Computed values

Task: estimate the r2SCAN+rVV10 result for CuPt2Se4 (Fd-3m).
Answer: modulus of rigidity 28 GPa and Young modulus 78 GPa

Q: What does r2SCAN give for Ni4Nb2O9 (Pbcn)?
A: The bulk modulus B0 is 183 GPa.

Q: What does r2SCAN give for rhombohedral Ni₂GaSbO₆ (R3, no. 146)?
A: The bulk modulus B0 is 204 GPa.

Q: What does HSEsol give for HgZn3Se4 (Pmn21)?
A: The calculated minimum direct band gap is 1.61 eV, the bandgap calculated with spin–orbit coupling (SOC) is 1.49 eV, the crystallographic density Dx is 6.24 g/cc and the energy relative to competing phases is 8 meV atom⁻¹.

Task: estimate the r2SCAN result for the (001) surface of Sr5YO6 (C2/m) (remark: on (001), next to O and Sr).
Answer: r²SCAN co-adsorption energy of adjacent H₂ fragments 0.01 eV

Task: estimate the r2SCAN+rVV10 result for tetragonal CuHg₂GaTe₄ (I4̄2m, no. 121).
Answer: modulus of rigidity 18 GPa and Young modulus 49 GPa

Q: What does an optimally tuned hybrid (PBE-based) give for monoclinic La₂NbO₅ (C2/m, no. 12)?
A: The tuned short-range exact-exchange mixing parameter is 20.4 % and the spread of the Wannier function used for tuning is 4.84 Å².

Q: What does r2SCAN give for Fe3Ni3Pt2 (Pmmm)?
A: The crystallographic density Dx is 12.23 g/cc, the energy relative to competing phases is -1 meV atom⁻¹, the cohesive energy of the solid is 5.16 eV per atom and the Fermi-level density of states is 0.46 per eV per atom.

Q: What does r2SCAN give for a neutral missing Mn atom in tetragonal MnPt₂ (I4₁/amd, no. 141) (Mn-rich limit)?
A: The formation energy E_f is 2.6 eV.

Task: estimate the r2SCAN+rVV10 result for cubic Zr₃InN (Pm3̄m, no. 221).
Answer: calculated VBM–CBM gap 0.0 eV

Task: estimate the HSE06 result for Pb2ZnMnO6 (R3).
Answer: maximum local magnetic moment 4.20 μB and saturation magnetization 0.46 T

Task: estimate the HSE06 result for pyrochlore Tm₂Ti₂O₇ (remark: 4f levels left out).
Answer: calculated VBM–CBM gap 4.5 eV